| crystal | symmetry | case | functional | result |
|---|---|---|---|---|
| HfTi2C3 | P-3m1 | at 15 GPa | HSE06 | computed electronic band gap 0.0 eV |
| orthorhombic Zr3B4 | Immm, No. 71 | in the unit cell of Nb3B4 | HSE06 | min. optical phonon freq. at Γ (imag. as negative) 218.0 1/cm |